rutile titanium dioxide, Mg_Ti-H_i complex, charge 0, spin 1/2, about C1 symmetry, nucleus: Ti with 6 O at 1.84 to 2.09 Å, 2.09 Å from the atom with the most spin; HSE06 hybrid DFT (remark: this charge is never the stable one); smallest-magnitude principal value of the ⁴⁷Ti hyperfine tensor: 3.15 MHz; principal titanium-47 hyperfine parameter of intermediate magnitude: 3.52 MHz; principal value of A(⁴⁷Ti) with the largest magnitude: 3.82 MHz; core contribution to A_iso(⁴⁷Ti): -0.95 MHz
GaN(10-10), with one NH2 on each top Ga and one H on each top N, band of the symmetric N-H stretch of weakly hydrogen-bonded NH2 bonded to Ga (one mode per cell) at the reacting site after the step N-H* + HfCl4 → N-HfCl3* + HCl, 1.0 nm² cell; rev-vdW-DF2 (remark: the product may have lower forms); mean length of the bonds involved in the stretch: 1.025 Å
Ta(110) with a terrace F coverage of 0.8 nm⁻², etch step *TaOF + *F → TaOF2(g) (the Ta is an adatom, and takes F from the terrace), 1.23 nm² cell; RPBE//r2SCAN+rVV10 (remark: not checked against measurements; a higher saddle may lie on the way; its electronic state is in doubt; the open-shell product is less sure); effective activation energy E_a,eff (largest uphill climb from any state to a later one, desorption included): 3.34 eV
α-aluminum oxide, As_Al, net spin 0 μB at charge +2 and 1 μB at charge +1; DD-r2SCAN (remark: one charge is never the lowest (negative U); such barriers missed their lab check, and real ones can be far lower); Marcus barrier for conduction-band electron capture by the +2 charge state: 0.79 eV; classical hole-capture energy barrier from the crossing of the configuration-coordinate curves, initial charge +1: 1.55 eV; Marcus barrier for hole capture in charge state +1: 0.99 eV
insertion channel of the gas-phase SiF2 + VOCl3 reaction leading to VO(SiClF2)Cl2; ωB97M-V//ωB97X-D3(BJ); Eckart tunnelling factor κ at 100 °C for the highest TS: 1; Eckart tunnelling factor κ at 200 °C for the highest TS: 1; Eckart tunnelling factor κ at 300 °C for the highest TS: 1; Eckart tunnelling factor κ at 400 °C for the highest TS: 1
cobalt disilicide (CoSi2) (Fm-3m), isolated 1.24 nm thick (100) slab, 9 atomic layers, both faces Si-terminated, with 7.1 O atoms/nm² adsorbed in an ordered layer on the top face; RPBE on rescaled r2SCAN geometries; max. site magnetic moment: 0.25 μ_B; lowest site magnetic moment (largest moment taken as positive): 0.00 μ_B; signed sum of atomic magnetic moments in the 15-atom cell: 0.42 μ_B
a-InGaZnO (In:Ga:Zn = 3:1:1), O atom (bonded to 2 In and 1 Ga; 3.65 Å from the defect) at interstitial H (charge -1; as H on metal; nearest metals Zn at 1.6 Å, In at 1.9 Å, In at 3.0 Å, In at 3.4 Å and In at 3.5 Å); r2SCAN meta-GGA (remark: not checked against measurements; a learned potential made the glass; usually not the lowest form at this charge; without the cell's charged background, about 0.2 eV higher per unit of positive charge; with the core hole its sign may differ); initial-state oxygen 1s core-electron binding energy minus its mean value in the film without defects: -0.23 eV; ΔE_B(O 1s, initial state) with respect to the same site in the defect-free cell: 0.11 eV
pristine (-111) facet of m-ZrO2, S atom (in ClOS; bonded to O and Cl, and to O of the surface) of reacted SOCl2 (split into ClOS (on O and Zr) and Cl (on Zr)), coverage 0.75 per nm²; r2SCAN on r2SCAN+rVV10 geometries (remark: other products may be lower; less sure, as electrons probably drifted into a level that the hole pulls down); QTAIM charge of S in the presence of the core hole, including the hole's charge: 1.80 e; adsorbate's uptake of Bader electrons in response to core ionisation (overstates the charge transfer): 0.76
unsupported (101) nanosheet comprising 8 cationic layers of orthorhombic Pca21-HfO2, polar axis c, at +1.5% biaxial strain, bare; r2SCAN on r2SCAN+rVV10 geometries (remark: not checked against measurements; it may have no barrier to the lower form; only metastable); difference in vacuum energy level, positively poled face minus negatively poled face: -1.62 eV
O-site C with added H close to the a-HfO2/a-InGa3Zn2O8 interface, 1.9 Å into the amorphous InGa3Zn2O8 from interface 1; HISS (remark: one site in one model; includes a wider rearrangement of the stack; not checked against measurements); E_bind of H (isolated-atom reference, positive = stable against loss of the atom), same charge +1 with and without the atom: 4.01 eV; E_bind of H (isolated-atom reference, positive = stable against loss of the atom), same charge 0 with and without the atom: 2.58 eV; E_bind of H (isolated-atom reference, positive = stable against loss of the atom), same charge -1 with and without the atom: 4.79 eV
gas-phase protolysis Ru(CH3)Cp(CO)2 + HCOOH → Ru(HCOO)Cp(CO)2 + CH4; transition-state theory with Eckart tunneling on PBE0-D3(BJ)//ωB97X-D3(BJ) (remark: the same calculation in ωB97M-V missed its lab check on rates; one step's saddle wasn't found in DFT); log₁₀ of the second-order rate constant (cm³ molecule⁻¹ s⁻¹) in the infinite-pressure limit at 100 °C: -29.5; log₁₀ of the second-order rate constant (cm³ molecule⁻¹ s⁻¹) in the infinite-pressure limit at 200 °C: -26.4; log₁₀ of the second-order rate constant (cm³ molecule⁻¹ s⁻¹) in the infinite-pressure limit at 300 °C: -24.3; log₁₀ of the second-order rate constant (cm³ molecule⁻¹ s⁻¹) in the infinite-pressure limit at 400 °C: -22.8
amorphous La2Hf2O7, reaction La-O + HCl → La-Cl + H-O of one molecule with one La-O bond, at one 2.55 Å bond picked as typical, with the attacked La bonded to 8 O, and the leaving O to 2 Hf and 2 La at angles of 95°, 99° and 129° to the bond, before the molecule comes; r2SCAN+rVV10 (remark: a learned potential made the glass); QTAIM charge of the attacked La center: 2.14 e; Bader effective charge of the departing O atom: -1.35 e
Si–O bond cleavage in the low-k organosilicate cluster model Si(CH3)(OH)2–OSiH3 by HF with H3PO4 in aqueous solution, 3 further explicit waters, etchant at 1 mol/L, its parts already together, associative path; r2SCAN-D4/SMD//B3LYP-D4 (remark: this method missed its lab check); Gibbs free energy of the reactant complex relative to the separated reactants at 25 °C: 11.2 kJ mol⁻¹
unsupported (101) nanosheet comprising 8 cationic layers of orthorhombic Pca21-Hf0.5Zr0.5O2, polar axis c, Hf and Zr in alternate planes, with 3 HCl taken up on each face per 37 Å² cell; LDA on r2SCAN+rVV10 geometries (remark: not checked against measurements; includes the effect of the field from its faces' net charge; it may have no barrier to the lower form; only metastable); surface excess energy per unit area relative to the parent crystal and gaseous HCl at 0 K, averaged over both sides: -0.220 J/m^2; formation energy relative to monoclinic P21/c bulk and gas-phase HCl at 0 K: -20.0 meV per cation
α-cristobalite SiO2(101) surface with 4.9 single silanol groups per nm², loss peak (mostly the O-H stretch of hydrogen-bonded OH bonded to Si) in the infrared difference spectrum (after less before, reacting groups only, field normal to the surface, 20 cm-1 line width) of the step Y-O-H* + HfCl4 → Y-O-HfCl3* + HCl (earlier: YCp3 binds at O-H and loses Cp as CpH, then H2O replaces the grafted group's Cp with OH, releasing CpH (twice)), 1.6 nm² cell; r2SCAN+rVV10 (remark: not checked against measurements; one OH had gained or lost an atom beforehand, which the equation doesn't show; noisy force constants; the product may have lower forms); IR int. loss (normalized per cell, height-matched single line): 130 km/mol
elementary step Ru(C2H4)Cl(CO)3* → RuCl(CO)3* + C2H4* on RuAl(110) with mixed Al/Ru termination; r2SCAN+rVV10//rev-vdW-DF2 (remark: the same calculation in rev-vdW-DF2 missed its lab check; a ligand is bound by another atom than usual; no saddle was found on the path; the slab's lower magnetic state isn't used); top of the proposed energy profile, referenced to the adsorbed reactant: 1.26 eV
reaction AlH3(N(CH3)3)* → AlH2(N(CH3)3)* + H* on Al-terminated θ-CuAl2(001) precovered with 2.2 hfac per nm², 1.83 nm² cell, hfac: hexafluoroacetylacetonate; r2SCAN+rVV10//rev-vdW-DF2 (remark: the same calculation in rev-vdW-DF2 missed its lab check on clean surfaces' barriers; the surface itself rearranges; the layer rearranges into a lower form than its reference; the layer has a lower arrangement that the search missed; counts from the reactant's rearranged layer; the top may be too high, as its layer is in a higher form than the reactant's; the search may have missed a lower arrangement of the layer); E_a from the adsorbed reactant: 0.62 eV
tungsten (W) (Pm-3n), Mo_W, the lowest of the inequivalent sites; r2SCAN meta-GGA; partial charge on molybdenum from Bader analysis: 0.24 e; local magnetic moment on Mo: 0 μ_B; relaxation volume ΔV_rel: -0.2 Å3; d_min(Mo-W): 2.51 Å
the gas-phase ligand exchange Al(CH3)2Cl + TiCl4 → Al(CH3)Cl2 + Ti(CH3)Cl3; transition-state theory with Eckart tunneling on PW6B95-D3(BJ)//ωB97X-D3(BJ) (remark: not checked against measurements; part of the path wasn't followed, so the barrier may be higher; overstated, as the saddle lies below the reactants); log₁₀ of the second-order rate constant (cm³ molecule⁻¹ s⁻¹) in the infinite-pressure limit at 100 °C: -14.3; log₁₀ of the second-order rate constant (cm³ molecule⁻¹ s⁻¹) in the infinite-pressure limit at 200 °C: -14.4; log₁₀ of the second-order rate constant (cm³ molecule⁻¹ s⁻¹) in the infinite-pressure limit at 300 °C: -14.4; log₁₀ of the second-order rate constant (cm³ molecule⁻¹ s⁻¹) in the infinite-pressure limit at 400 °C: -14.4
abstraction reaction Hf(CH3O)4 + O → Hf(CH3O)3(HCHO) + OH in the gas phase; PW6B95-D3(BJ)//ωB97X-D3(BJ) (remark: the same calculation in ωB97M-V missed its lab check on activation energies); activation enthalpy ΔH‡ at 298 K for the triplet pathway from isolated reactants: -27.3 kJ mol⁻¹
amorphous In-Ga-Zn oxide (In:Ga:Zn = 1:3:6), H atom (of a hydroxyl; nearest O at 0.993 and 1.77 Å; its O has Zn at 1.97 Å (which has 4 O), Zn at 2.07 Å (4 O), In at 2.34 Å (6 O)) at interstitial H (charge +1; as a hydroxyl; nearest metals Zn at 2.3 Å, Zn at 2.4 Å, Zn at 2.5 Å, Zn at 2.6 Å and In at 2.8 Å); r2SCAN meta-GGA (remark: such values missed their lab check, which had only other elements; a learned potential made the glass; includes a lasting rearrangement of the glass); C_Q(²H): 0.210 MHz; electric field gradient asymmetry parameter: 0.02
the gas-phase dissociative electron attachment e⁻ + NbCl5(NHMe2) → NbCl4(NHMe2)⁻ + Cl; ωB97M-V//ωB97X-D3(BJ) (remark: not checked against measurements; far from the other functionals); minimum energy thermochemically required for the reaction at 0 K: 0.40 eV
bare Cu(111), N atom (bonded to 3 C and Al) of intact adsorbed AlH3(NMe3), coverage 1.14 per nm²; PBEsol ΔSCF on r2SCAN+rVV10 geometries (remark: not checked against measurements; at best metastable, as a reacted form is lower; the hole is probably overscreened in this small cell); core-level N 1s binding-energy shift (relative to N bonded to 3 C and Al in gaseous AlH3(NMe3), after adding the adsorbate-free surface's work function): -0.32 eV
interstitial O in the subsurface of Ni/Si-terminated NiSi(010), axes b < a < c, 1.7 O atoms/nm², most stable site up to 2.15 Å deep; rev-vdW-DF2; Δr_max (host atoms): 1.19 Å; E_strain(host): 2.02 eV
4H-silicon carbide, complex formed by C-site F and Si-site vanadium, 4H polytype, charge +2, spin 1, on the hexagonal site of C and the quasi-cubic site of Si, about C1 symmetry, nucleus: Si with 4 C at 1.85 to 1.91 Å, 3.1 Å from the atom with the most spin, mean of 2 alike; r2SCAN on HSE06 geometries; Voronoi spin population of the atom: 0.009 electrons
iridium (Ir) (Fm-3m), (111) cleavage through a layer of substitutional In on Ir sites, 3.91 In per nm² or 1 per 4 primitive cells of the plane, neutral cell, cut between atomic planes 2.22 Å apart; RPBE on rescaled r2SCAN geometries (remark: not checked against measurements); change in the work of rigid separation from the pure host value, per indium atom: -0.85 eV; peak cohesive stress in unrelaxed cleavage, approximated by the stress at r2SCAN's peak-stress opening: 32.0 GPa; relative change in peak traction compared with the pure crystal, estimated at the r2SCAN peak opening: -14.2 %
W on Hf's site near the interface of amorphous HfO2 on monolayer WS2, 2.3 Å into the amorphous HfO2 from interface 1, at a site bonded to 6 O; HISS (remark: one site in one model; one charge is only metastable; the same calculation in HSE06 missed its lab check); E_t − E_V (+1/0, ML WS2): 2.87 eV
nitrided SiO2 on Si(001), O atom (bonded to 2 Si at 1.63 to 1.65 Å with an angle of 168°; 2.9 Å from the defect's centre; 1.3 Å into the amorphous SiO2 from the interface) at a regular Si-Si bond with added N (charge 0; spin moment 1 μB; 1.2 Å into the Si from the interface) in a stack; r2SCAN ΔSCF on HSE06 geometries (remark: atoms' shifts narrowly missed their lab check; one small model of the interface; the mean of any spin-split line); O 1s chemical shift from the average binding energy in the bulk-like region of the amorphous SiO2 in the absence of the defect: -0.44 eV
NH2 on the fully Ge–Cl terminated Ge(111) surface, coverage 0.80 per nm², intact; r2SCAN+rVV10 (remark: distant slab atoms move, so it may depend on the cell's size); distortion energy of the surface on adsorption: 1.59 eV; adsorbate distortion energy: 0.02 eV; ΔE_int of the deformed adsorbate and slab: -2.58 eV; ΔE_c,nl on adsorption (nonlocal dispersion term): -0.17 eV; ΔZPVE upon adsorption: 0.21 eV; maximum harmonic frequency of the adsorbate: 3425 1/cm
gas-phase dissociative ionization e⁻ + Si(NMe2)(OMe) → Si(OMe) + NMe2⁺ (rearranged) + 2 e⁻; PBE0-D3(BJ)//ωB97X-D3(BJ) (remark: not checked against measurements); minimum energy thermochemically required for the reaction at 0 K: 9.70 eV
Ga2O3 (amorphous), O atom (bonded to 3 Ga at 1.90 to 1.92 Å), defect-free, quenched sample 5; LAK on r2SCAN geometries (remark: such values missed their lab check; a learned potential made the glass); ¹⁷O QCC (C_Q): 4.80 MHz
breaking of the Ga-O bond in a cluster model of Ga2O3, GaF2(H2O)-OGa(OH)2(H2O), on reaction with H3PO4 in the aqueous phase, 3 further explicit waters, etchant at 1 mol/L, a path on which the metal first binds the new group; LC-ωPBE-D3(BJ)/SMD//B3LYP-D4 (remark: this method missed its lab check; the metal has fewer neighbors than in many solids, so may react far more easily than its film; the metal may hold too few waters; ωB97M-V's barriers on metals are below measured ones; forms with a further bridge, which can be much lower, were left out); Gibbs free energy barrier at 25 °C (largest rise from the reactants or any preceding minimum): 32.5 kJ mol⁻¹; log10(k_Eyring/s⁻¹) per bond at 25 °C with 1 mol/L etchant: 7.1